Simulation summary

- monoclinic Ag2SiSe3 (P21/c, No. 14), uniaxial [010] strain of -3.6%, laterally clamped: PBEsol theoretical band gap 0.66 eV
- cubic VIr2Ga (Fm-3m, No. 225): PET-OMat-S (machine-learned potential) (remark: doubtful: the cell is unstable against strain in DFT) elastic constant C11 9.56 GPa, elastic constant C12 350.2 GPa, elastic constant C44 90.94 GPa